formula, symmetry, functional, result
tetragonal Zn2PtAg, No. 123, PBEsol, direction-averaged Drude plasma frequency 7.914 eV; ωp (basal plane) 8.789 eV; free-carrier plasma energy in the c direction 5.781 eV; orientation-averaged ρλ product 8.997 10⁻¹⁶ Ω m²; basal-plane resistivity scaling figure of merit (ρ0λ) 7.290 10⁻¹⁶ Ω m²; ρλ along the c-axis 16.92 10⁻¹⁶ Ω m²
cubic TiRuTe, No. 216, WC, average volume per atom 19.1 A^3/atom